Relaxed structures from a DFT study of SiCH3 adsorbed on Si/Ti-terminated Ti5Si3(0001)

They can include metastable forms and reference structures, such as a clean host or a free molecule. Learned potentials proposed many of the starting structures, and made any amorphous part.

A slab (CH3Si37Ti54, net moment 0.2 μB), relaxed in rev-vdW-DF2 with the first 48 atoms held:
95
Lattice="12.894 0 0 -6.447 11.1665 0 0 0 25" pbc="T T F"
Si 6.447 0.807 6
Si 2.525 1.458 6
Si 10.369 1.458 6
Ti 0 1.858 6
Ti 4.838 2.793 6
Ti 8.056 2.793 6
Si 0 4.529 6
Si 3.922 5.18 6
Si 8.972 5.18 6
Ti 6.447 5.58 6
Ti -1.609 6.515 6
Ti 1.609 6.515 6
Si 6.447 8.251 6
Si -2.525 8.902 6
Si 2.525 8.902 6
Ti 0 9.303 6
Ti -4.838 10.237 6
Ti 4.838 10.237 6
Ti 4.298 0 7.276
Ti 8.596 0 7.276
Ti -2.149 3.722 7.276
Ti 2.149 3.722 7.276
Ti -4.298 7.444 7.276
Ti 4.298 7.444 7.276
Ti 1.609 0.929 8.552
Ti 11.285 0.929 8.552
Ti 6.447 1.864 8.552
Si 3.922 2.264 8.552
Si 8.972 2.264 8.552
Si 0 2.915 8.552
Ti 4.838 4.651 8.552
Ti 8.056 4.651 8.552
Ti 0 5.586 8.552
Si -2.525 5.987 8.552
Si 2.525 5.987 8.552
Si 6.447 6.637 8.552
Ti -1.609 8.373 8.552
Ti 1.609 8.373 8.552
Ti 6.447 9.308 8.552
Si -3.922 9.709 8.552
Si 3.922 9.709 8.552
Si 0 10.36 8.552
Ti 4.298 0 9.829
Ti 8.596 0 9.829
Ti -2.149 3.722 9.829
Ti 2.149 3.722 9.829
Ti -4.298 7.444 9.829
Ti 4.298 7.444 9.829
Ti 8.026 2.804 11.041
Ti 6.447 5.55 11.027
Si 6.45 0.767 11.106
Si 2.558 1.476 11.095
Si 10.33 1.478 11.115
Ti -0.003 1.82 11.085
Ti 4.884 2.817 11.091
Si 0.001 4.49 11.095
Si 3.889 5.203 11.096
Si 8.996 5.193 11.122
Ti -1.586 6.529 11.087
Ti 1.573 6.526 11.073
Si 6.443 8.204 11.122
Si -2.558 8.924 11.096
Si 2.534 8.908 11.062
Ti -0.008 9.263 11.072
Ti 4.856 10.248 11.087
Ti -4.872 10.251 11.08
Ti -2.134 3.737 12.54
Ti 2.164 3.709 12.542
Ti -4.275 7.446 12.539
Ti 4.241 7.49 12.526
Ti 2.157 11.105 12.522
Ti 4.304 0.028 12.55
Ti 1.627 0.938 13.473
Ti 11.3 0.923 13.471
Ti 7.867 4.549 13.462
Ti 4.801 4.75 13.522
Ti -0.031 5.56 13.472
Ti -1.651 8.354 13.471
Ti 1.628 8.371 13.46
Ti 6.45 9.339 13.469
Ti 6.521 1.745 13.557
Si 8.996 2.246 13.576
Si 6.434 6.69 13.558
Si 3.989 2.316 13.705
Si 0.008 2.879 13.679
Si -2.532 5.98 13.69
Si 2.46 6.006 13.662
Si -3.945 9.732 13.672
Si 3.964 9.737 13.728
Si -0.011 10.265 13.656
Si 5.778 3.45 15.266
H 6.846 1.051 15.551
C 6.412 1.893 16.172
H 5.602 1.428 16.753
H 7.234 2.18 16.843

A slab (CH3Si37Ti54, net moment 3.3 μB), relaxed in rev-vdW-DF2 with the first 48 atoms held:
95
Lattice="12.894 0 0 -6.447 11.1665 0 0 0 25" pbc="T T F"
Si 6.447 0.807 6
Si 2.525 1.458 6
Si 10.369 1.458 6
Ti 0 1.858 6
Ti 4.838 2.793 6
Ti 8.056 2.793 6
Si 0 4.529 6
Si 3.922 5.18 6
Si 8.972 5.18 6
Ti 6.447 5.58 6
Ti -1.609 6.515 6
Ti 1.609 6.515 6
Si 6.447 8.251 6
Si -2.525 8.902 6
Si 2.525 8.902 6
Ti 0 9.303 6
Ti -4.838 10.237 6
Ti 4.838 10.237 6
Ti 4.298 0 7.276
Ti 8.596 0 7.276
Ti -2.149 3.722 7.276
Ti 2.149 3.722 7.276
Ti -4.298 7.444 7.276
Ti 4.298 7.444 7.276
Ti 1.609 0.929 8.552
Ti 11.285 0.929 8.552
Ti 6.447 1.864 8.552
Si 3.922 2.264 8.552
Si 8.972 2.264 8.552
Si 0 2.915 8.552
Ti 4.838 4.651 8.552
Ti 8.056 4.651 8.552
Ti 0 5.586 8.552
Si -2.525 5.987 8.552
Si 2.525 5.987 8.552
Si 6.447 6.637 8.552
Ti -1.609 8.373 8.552
Ti 1.609 8.373 8.552
Ti 6.447 9.308 8.552
Si -3.922 9.709 8.552
Si 3.922 9.709 8.552
Si 0 10.36 8.552
Ti 4.298 0 9.829
Ti 8.596 0 9.829
Ti -2.149 3.722 9.829
Ti 2.149 3.722 9.829
Ti -4.298 7.444 9.829
Ti 4.298 7.444 9.829
Ti -0.002 1.833 11.033
Ti 4.859 10.252 11.033
Si 6.442 0.765 11.104
Si 2.553 1.48 11.078
Si 10.34 1.474 11.142
Ti 4.87 2.799 11.075
Ti 8.029 2.809 11.083
Si 0.005 4.489 11.117
Si 3.918 5.182 11.059
Si 9.006 5.205 11.104
Ti 6.458 5.55 11.075
Ti -1.571 6.53 11.085
Ti 1.594 6.524 11.083
Si 6.442 8.216 11.079
Si -2.551 8.917 11.089
Si 2.562 8.918 11.117
Ti 0.006 9.262 11.085
Ti -4.882 10.263 11.14
Ti 8.572 0 12.54
Ti -2.161 3.743 12.54
Ti 2.206 3.779 12.523
Ti 4.277 7.365 12.523
Ti -4.289 7.494 12.552
Ti -2.187 11.134 12.552
Ti 11.488 0.812 13.489
Ti 1.688 1.084 13.483
Ti 6.494 1.851 13.477
Ti 4.841 4.649 13.46
Ti 8.091 4.616 13.477
Ti -0.007 5.61 13.472
Ti -1.646 8.394 13.479
Ti 1.585 8.367 13.473
Ti 6.352 9.161 13.487
Si 0.012 2.961 13.576
Si 3.888 9.675 13.574
Si 9.007 2.244 13.667
Si 4.007 2.292 13.656
Si -2.504 6.017 13.678
Si 2.474 6.016 13.738
Si 6.466 6.55 13.656
Si -0.016 10.326 13.678
Si -4.045 9.78 13.802
Si -5.851 10.819 15.188
C -5.766 10.801 17.085
H 12.647 0.075 17.482
H 1.531 0.226 17.451
H 7.212 9.773 17.465

A slab (CH3Si37Ti54, net moment 3.1 μB), relaxed in rev-vdW-DF2 with the first 48 atoms held:
95
Lattice="12.894 0 0 -6.447 11.1665 0 0 0 25" pbc="T T F"
Si 6.447 0.807 6
Si 2.525 1.458 6
Si 10.369 1.458 6
Ti 0 1.858 6
Ti 4.838 2.793 6
Ti 8.056 2.793 6
Si 0 4.529 6
Si 3.922 5.18 6
Si 8.972 5.18 6
Ti 6.447 5.58 6
Ti -1.609 6.515 6
Ti 1.609 6.515 6
Si 6.447 8.251 6
Si -2.525 8.902 6
Si 2.525 8.902 6
Ti 0 9.303 6
Ti -4.838 10.237 6
Ti 4.838 10.237 6
Ti 4.298 0 7.276
Ti 8.596 0 7.276
Ti -2.149 3.722 7.276
Ti 2.149 3.722 7.276
Ti -4.298 7.444 7.276
Ti 4.298 7.444 7.276
Ti 1.609 0.929 8.552
Ti 11.285 0.929 8.552
Ti 6.447 1.864 8.552
Si 3.922 2.264 8.552
Si 8.972 2.264 8.552
Si 0 2.915 8.552
Ti 4.838 4.651 8.552
Ti 8.056 4.651 8.552
Ti 0 5.586 8.552
Si -2.525 5.987 8.552
Si 2.525 5.987 8.552
Si 6.447 6.637 8.552
Ti -1.609 8.373 8.552
Ti 1.609 8.373 8.552
Ti 6.447 9.308 8.552
Si -3.922 9.709 8.552
Si 3.922 9.709 8.552
Si 0 10.36 8.552
Ti 4.298 0 9.829
Ti 8.596 0 9.829
Ti -2.149 3.722 9.829
Ti 2.149 3.722 9.829
Ti -4.298 7.444 9.829
Ti 4.298 7.444 9.829
Ti -1.588 6.53 11.033
Ti -0.002 9.277 11.033
Si 6.452 0.767 11.117
Si 2.559 1.483 11.104
Si 10.365 1.46 11.059
Ti 0.011 1.828 11.075
Ti 4.876 2.808 11.085
Ti 8.041 2.802 11.084
Si -0.005 4.494 11.079
Si 3.896 5.195 11.089
Si 9.009 5.196 11.117
Ti 6.453 5.54 11.086
Ti 1.565 6.541 11.14
Si 6.442 8.209 11.104
Si -2.554 8.919 11.142
Si 2.553 8.924 11.079
Ti 4.87 10.243 11.075
Ti -4.865 10.253 11.083
Ti 4.286 0.021 12.54
Ti 8.654 0.058 12.524
Ti 10.724 3.643 12.524
Ti 8.572 7.444 12.54
Ti 2.158 3.772 12.552
Ti 4.26 7.412 12.552
Ti 1.645 0.894 13.477
Ti 11.287 0.927 13.46
Ti 6.44 1.887 13.473
Ti 8.033 4.645 13.473
Ti 4.8 4.673 13.48
Ti -0.095 5.438 13.485
Ti -1.407 8.257 13.489
Ti 1.688 8.528 13.484
Ti 6.494 9.295 13.477
Si -2.558 5.953 13.575
Si 0.012 10.405 13.575
Si 3.944 2.296 13.679
Si 8.921 2.294 13.738
Si 0.019 2.827 13.656
Si 6.431 6.603 13.679
Si -3.888 9.689 13.667
Si 4.007 9.736 13.656
Si 2.401 6.058 13.802
Si 0.593 7.097 15.188
C 0.67 7.067 17.085
H 0.948 6.066 17.444
H -0.328 7.309 17.483
H 1.389 7.802 17.471

A slab (CH3Si37Ti54, net moment 3.3 μB), relaxed in rev-vdW-DF2 with the first 48 atoms held:
95
Lattice="12.894 0 0 -6.447 11.1665 0 0 0 25" pbc="T T F"
Si 6.447 0.807 6
Si 2.525 1.458 6
Si 10.369 1.458 6
Ti 0 1.858 6
Ti 4.838 2.793 6
Ti 8.056 2.793 6
Si 0 4.529 6
Si 3.922 5.18 6
Si 8.972 5.18 6
Ti 6.447 5.58 6
Ti -1.609 6.515 6
Ti 1.609 6.515 6
Si 6.447 8.251 6
Si -2.525 8.902 6
Si 2.525 8.902 6
Ti 0 9.303 6
Ti -4.838 10.237 6
Ti 4.838 10.237 6
Ti 4.298 0 7.276
Ti 8.596 0 7.276
Ti -2.149 3.722 7.276
Ti 2.149 3.722 7.276
Ti -4.298 7.444 7.276
Ti 4.298 7.444 7.276
Ti 1.609 0.929 8.552
Ti 11.285 0.929 8.552
Ti 6.447 1.864 8.552
Si 3.922 2.264 8.552
Si 8.972 2.264 8.552
Si 0 2.915 8.552
Ti 4.838 4.651 8.552
Ti 8.056 4.651 8.552
Ti 0 5.586 8.552
Si -2.525 5.987 8.552
Si 2.525 5.987 8.552
Si 6.447 6.637 8.552
Ti -1.609 8.373 8.552
Ti 1.609 8.373 8.552
Ti 6.447 9.308 8.552
Si -3.922 9.709 8.552
Si 3.922 9.709 8.552
Si 0 10.36 8.552
Ti 4.298 0 9.829
Ti 8.596 0 9.829
Ti -2.149 3.722 9.829
Ti 2.149 3.722 9.829
Ti -4.298 7.444 9.829
Ti 4.298 7.444 9.829
Ti -0.002 1.833 11.033
Ti 4.859 10.252 11.033
Si 6.442 0.765 11.104
Si 2.553 1.48 11.079
Si 10.34 1.474 11.142
Ti 4.87 2.799 11.075
Ti 8.029 2.809 11.083
Si 0.004 4.489 11.117
Si 3.918 5.182 11.059
Si 9.006 5.205 11.104
Ti 6.457 5.55 11.075
Ti -1.571 6.531 11.085
Ti 1.594 6.524 11.084
Si 6.442 8.216 11.079
Si -2.551 8.917 11.089
Si 2.562 8.918 11.117
Ti 0.006 9.262 11.085
Ti -4.882 10.263 11.139
Ti 8.572 0 12.54
Ti -2.161 3.743 12.54
Ti 2.207 3.78 12.524
Ti 4.277 7.366 12.524
Ti -4.29 7.493 12.552
Ti -2.187 11.135 12.552
Ti 11.486 0.813 13.49
Ti 1.688 1.083 13.485
Ti 6.494 1.851 13.476
Ti 4.841 4.65 13.461
Ti 8.091 4.617 13.476
Ti -0.007 5.61 13.473
Ti -1.645 8.394 13.479
Ti 1.585 8.367 13.473
Ti 6.353 9.162 13.486
Si 0.012 2.96 13.575
Si 3.889 9.676 13.575
Si 9.006 2.245 13.666
Si 4.007 2.292 13.656
Si -2.504 6.017 13.679
Si 2.474 6.016 13.738
Si 6.465 6.551 13.656
Si -0.016 10.326 13.679
Si -4.045 9.78 13.799
Si -5.85 10.821 15.19
C -5.748 10.773 17.087
H -4.839 10.231 17.386
H 0.748 0.624 17.501
H 6.275 10.254 17.51

A slab (CH3Si37Ti54, net moment 1.8 μB), relaxed in rev-vdW-DF2 with the first 48 atoms held:
95
Lattice="12.894 0 0 -6.447 11.1665 0 0 0 25" pbc="T T F"
Si 6.447 0.807 6
Si 2.525 1.458 6
Si 10.369 1.458 6
Ti 0 1.858 6
Ti 4.838 2.793 6
Ti 8.056 2.793 6
Si 0 4.529 6
Si 3.922 5.18 6
Si 8.972 5.18 6
Ti 6.447 5.58 6
Ti -1.609 6.515 6
Ti 1.609 6.515 6
Si 6.447 8.251 6
Si -2.525 8.902 6
Si 2.525 8.902 6
Ti 0 9.303 6
Ti -4.838 10.237 6
Ti 4.838 10.237 6
Ti 4.298 0 7.276
Ti 8.596 0 7.276
Ti -2.149 3.722 7.276
Ti 2.149 3.722 7.276
Ti -4.298 7.444 7.276
Ti 4.298 7.444 7.276
Ti 1.609 0.929 8.552
Ti 11.285 0.929 8.552
Ti 6.447 1.864 8.552
Si 3.922 2.264 8.552
Si 8.972 2.264 8.552
Si 0 2.915 8.552
Ti 4.838 4.651 8.552
Ti 8.056 4.651 8.552
Ti 0 5.586 8.552
Si -2.525 5.987 8.552
Si 2.525 5.987 8.552
Si 6.447 6.637 8.552
Ti -1.609 8.373 8.552
Ti 1.609 8.373 8.552
Ti 6.447 9.308 8.552
Si -3.922 9.709 8.552
Si 3.922 9.709 8.552
Si 0 10.36 8.552
Ti 4.298 0 9.829
Ti 8.596 0 9.829
Ti -2.149 3.722 9.829
Ti 2.149 3.722 9.829
Ti -4.298 7.444 9.829
Ti 4.298 7.444 9.829
Si 6.443 0.778 11.106
Si 2.543 1.449 11.056
Si 10.345 1.476 11.106
Ti 0.008 1.862 11.132
Ti 4.831 2.798 11.133
Ti 8.034 2.81 11.085
Si -0.016 4.518 11.056
Si 3.92 5.2 11.056
Si 9.013 5.197 11.1
Ti 6.459 5.538 11.089
Ti -1.578 6.547 11.089
Ti 1.608 6.507 11.133
Si 6.441 8.206 11.101
Si -2.562 8.929 11.1
Si 2.551 8.913 11.106
Ti -0.004 9.276 11.085
Ti -4.881 10.249 11.09
Ti 4.863 10.247 11.085
Ti 2.149 3.722 12.329
Ti 8.596 -0.001 12.546
Ti -4.298 7.444 12.542
Ti 4.276 0.019 12.553
Ti -2.122 3.731 12.553
Ti 4.292 7.416 12.553
Ti 1.636 0.923 13.448
Ti 4.827 4.678 13.449
Ti -0.019 5.566 13.448
Ti 11.287 0.895 13.48
Ti 6.476 1.882 13.481
Ti 8.073 4.653 13.472
Ti -1.62 8.386 13.472
Ti 1.578 8.389 13.48
Ti 6.441 9.292 13.473
Si 3.982 2.277 13.739
Si 8.963 2.28 13.67
Si -0.019 2.857 13.738
Si -2.496 6.012 13.675
Si 2.484 6.032 13.739
Si 6.455 6.598 13.675
Si -3.96 9.721 13.675
Si 3.942 9.709 13.67
Si -0.01 10.344 13.671
Si 2.149 3.722 14.731
C 2.148 3.72 16.614
H 2.222 2.689 16.988
H 1.219 4.172 16.988
H 3.005 4.3 16.989
